First-principles data

PBEsol, Reuss's bound at 300 K predicts that the Ca-Ag-Sn compound CaAgSn (space group Pnma) has a Reuss lower bound on the bulk modulus at T = 300 K from GGA-PBEsol of 53 GPa.
PBEsol, Reuss's bound at 300 K gives Mo4Ni3Al5B4 (molybdenum nickel aluminum boride) (space group Pmmm) a Reuss lower bound on the bulk modulus at T = 300 K from GGA-PBEsol of 201 GPa.
PBEsol, Reuss's bound at 300 K gives DyThN2 (space group R-3m) a Reuss lower bound on the bulk modulus at T = 300 K from GGA-PBEsol of 172 GPa.
PBEsol, Reuss's bound at 300 K predicts that the Nb-Be compound NbBe2 (space group Fd-3m) has a Reuss lower bound on the bulk modulus at T = 300 K from GGA-PBEsol of 156 GPa.
PBEsol, Reuss's bound at 300 K gives Th2PtGe2 (thorium platinum germanide) (space group P6_3mc) a Reuss lower bound on the bulk modulus at T = 300 K from GGA-PBEsol of 105 GPa.
PBEsol, Reuss's bound at 300 K gives the Dy-Ta-Os compound DyTaOs2 (space group Fm-3m) a Reuss lower bound on the bulk modulus at T = 300 K from GGA-PBEsol of 220 GPa.
PBEsol, Reuss's bound at 300 K gives BaTb2MgO5 (barium terbium magnesium oxide) (space group Immm) a Reuss lower bound on the bulk modulus at T = 300 K from GGA-PBEsol of 128.6 GPa.
PBEsol, Reuss's bound at 300 K predicts that HoSb (holmium antimonide) (space group Fm-3m) has a Reuss lower bound on the bulk modulus at T = 300 K from GGA-PBEsol of 65 GPa.